With LAK on r²SCAN geometries, we obtain for an O atom (neighbours Ga at 2.02 Å (which has 4 O), In at 2.16 Å (5 O), In at 2.22 Å (5 O), In at 2.26 Å (5 O); 2.65 Å from the defect) at an O vacancy (charge +1; the missing O was bonded to 4 In; nearest metals In at 2.2 Å, In at 2.3 Å, In at 2.3 Å, In at 2.4 Å and In at 3.6 Å) in non-crystalline In-Ga oxide of metal composition In:Ga = 3:1 (remark: a learned potential made the glass; it may ionize in a larger cell; this form is never the stable one in HSE06) a s contribution to the local spin moment in the PAW sphere of 0.007 electrons and a p spin population ρp inside the atom's PAW sphere of 0.037 electrons.
With r²SCAN+rVV10, we obtain for single Mg atom on freestanding 1H-WSe2 monolayer with one Se vacancy in the top Se layer (adsorption from the upper side, relaxed) (remark: this method missed its lab check) an atom height above the monolayer mid-plane of 2.03 Å.
Calculations on TS3 (Si–N bond cleavage by H3PO4, Si nitride model cluster Si(NH2)3-NHSi(OH)3, aqueous phase) (3 further explicit waters, etchant at 1 mol/L, associative path; at this point: H transfer) with B3LYP-D4/C-PCM yield a Si–N distance to the leaving group of 1.996 Å and an imaginary-mode frequency νi (magnitude) of 905 cm^-1.
Calculations on H interstitial in an electrode/dielectric/electrode stack of (010)-oriented monoclinic HfO2 between Mo(110) (located in the electrode at a distance of 3.2 Å from interface #1, areal concentration 9.4×10¹³ cm⁻²) with r2SCAN (remark: one site in one model; not checked against measurements) yield an E_form (EF = electrode Fermi level, μ referenced to molecular H2) of 0.42 eV.
Calculations on Heusler Cu2ZrAl (Fm-3m) with r2SCAN (remark: not checked against measurements) yield a total Fermi surface area, summed over both spins of 24.8 Å⁻², an average Fermi velocity of 7.54 ×10⁵ m/s and a DOS at EF of 0.306 states/(eV atom).
With r²SCAN on r²SCAN+rVV10 geometries, we obtain for a surface Ru atom (bonded to H and 9 Ru, and to C of the adsorbate; level with the adsorbate-free surface's top heavy atom; one of 2 alike) beside intact adsorbed MgCp2 on pristine Ru(0001) (surface coverage 0.99 nm⁻²) (remark: partly dissociated, with a bond stretched by over 18%) a Bader charge on Ru in the ground state of 0.02 e and a net Bader charge of the core-ionized ruthenium atom, core-hole charge included of -0.26 e.
With r²SCAN-D4//ωB97X-D3(BJ), we obtain for gaseous GeCl3(OtBu) (name: (tert-butoxy)trichlorogermane) (remark: not checked against measurements; the ion is at best metastable) an IP_ad of 9.38 eV.
With ωB97M-V//ωB97X-D3(BJ), we obtain for gaseous InMe(OMe) (name: methoxo(methyl)indium) an In 5s contribution to the orbital occupied by the extra electron at the optimized anion geometry of 34 %, an In 5p contribution to the orbital occupied by the extra electron at the optimized anion geometry of 30 %, a C 2p contribution to the orbital occupied by the extra electron at the optimized anion geometry of 23 %, an added-electron orbital character not attributable to occupied free-atom shells (geometry-optimized anion) of 5 % and a r_rms (added-electron orbital, anion at its optimized geometry) of 2.2 Å.
With r²SCAN+rVV10//rev-vdW-DF2, we obtain for Mo(110): cyclo[C(CHCH2)CHCHCHCH]* → cyclo[C(CHCH)CHCHCHCH]* + H* (remark: the same calculation in rev-vdW-DF2 missed its lab check) an intrinsic activation energy of the surface step, from the adsorbed reactant of 0.72 eV.
Calculations on an O atom (bonded to 3 In and 1 Zn at 1.96 to 2.56 Å) in amorphous In-Zn oxide (In:Zn = 2:1) (defect-free, quenched sample 2) with LAK on r²SCAN geometries (remark: such values missed their lab check; a learned potential made the glass) yield a ¹⁷O QCC (C_Q) of 2.08 MHz.
Calculations on the reaction Si-H + H2S → Si-SH + H2 of one molecule with one Si-H bond in a-SiCN:H with 39 at.% H (modeled as Si36N22C28H54) (at one Si–H bond of length 1.5 Å chosen for a low saddle-point energy, with nearest neighbours 2 H, 1 N and 1 C for the attacked atom and 1 Si for the leaving atom) with r²SCAN on r²SCAN+rVV10 geometries (remark: barely checked against measurements; the glass is a bond-switching model; probably about 0.2 eV too low, to judge by coupled cluster on molecules) yield a TS energy (relative to the isolated molecule and bare glass) of 1.64 eV and an energy barrier relative to the most stable pre-reaction complex at the bond of 1.81 eV.
With PBEsol on r²SCAN+rVV10 geometries, we obtain for the perovskite phase of SrTiO3 ((110) film at -1% biaxial strain, space group Imm2, pseudocubic axes a ≤ b) (remark: not checked against measurements) an average Born effective charge of Sr along the a axis of 2.55 e, a ⟨Z*bb⟩ of Sr of 2.55 e, an average c-axis Born charge of strontium of 2.52 e, an average Born effective charge of Ti along the a axis of 7.23 e, a ⟨Z*bb⟩ of Ti of 7.23 e and an average c-axis Born charge of titanium of 7.33 e.
With r2SCAN, we obtain for polar orthorhombic (Pca21) ZrO2 with Sr on 3.12% of the cation sites and compensating vacancies on 1.56% of the O sites ((111) film, εxx = εyy = +1%, single SQS cell (Zr31SrO63), lowest unconstrained switching pathway found, 32 f.u. switched) (remark: not checked against measurements) a ferroelectric switching barrier of 23.5 meV per formula unit.
With harmonic transition-state theory on r²SCAN+rVV10//rev-vdW-DF2, we obtain for the dissociation of adsorbed Hacac into adsorbed acac and H on Co(0001) (Hacac: acetylacetone (enol), acac: acetylacetonate) (remark: the same calculation in rev-vdW-DF2 missed its lab check on barriers) a log10 k_fwd (s⁻¹) at 200 °C of 6.8, a log10 k_fwd (s⁻¹) at 300 °C of 8.0, a log10 k_fwd (s⁻¹) at 400 °C of 8.8, a log10(k_rev/s⁻¹) at 300 °C, per site at unit coverages of -1.2 and a log10 of the reaction probability per incident gas molecule at 300 °C of -0.2.
Calculations on Re on Zr's site in monoclinic ZrO2 (P21/c) (net spin 2 μB at charge -1 and 1 μB at charge -2, in a metastable form at charge -1) with HSE06 (remark: one charge is never the lowest (negative U); the spin is unsure; such barriers missed their lab check, and real ones can be far lower) yield a classical thermal barrier for electron capture from the 1D configuration-coordinate model, starting charge state -1 of 0.05 eV and a Marcus barrier for electron capture in charge state -1 of 0.05 eV.
Calculations on the K + Fe system (two neutral atoms in free space) (head-on approach along the lowest potential curve found, at the stated c.m. energy) with scalar-relativistic Hartree-Fock (remark: not checked against measurements) yield a r_min at 3 eV of 2.193 Å, a r_min at 10 eV of 1.617 Å, a r_min at 30 eV of 1.260 Å, a r_min at 100 eV of 0.926 Å, a r_min at 300 eV of 0.697 Å and a r_min at 1000 eV of 0.4925 Å.